{"compound": "rhombohedral carbon oxysulfide", "space_group": "R3m", "system": "+2% biaxial (10-10) strain at constant perpendicular cell length", "method": "rVV10", "remark": "doubtful", "reciprocal of the direction-averaged inverse hole effective mass [m_e]": 3.489}
{"compound": "triclinic C₇H₃ClN₂O₂", "space_group": "P-1", "system": "P = 1.5 GPa", "method": "rVV10", "remark": "doubtful", "reciprocal of the direction-averaged inverse hole effective mass [m_e]": 3.154}
{"compound": "monoclinic As1 B6 P5", "space_group": "Cm", "system": "+1.12% shear, axes [001] and [010]", "method": "GFN1-xTB (tight binding)", "reciprocal of the direction-averaged inverse hole effective mass [m_e]": 0.229, "energy difference ΔE with respect to the unstrained lattice [meV per atom]": 0.667, "shear stress component [GPa]": 1.571}
{"compound": "monoclinic Co1 Cu4 S7 Si2", "space_group": "C2", "method": "TASK", "remark": "not the ground state", "reciprocal of the direction-averaged inverse hole effective mass [m_e]": 1.608, "largest atomic spin magnetic moment [μB]": 2.425}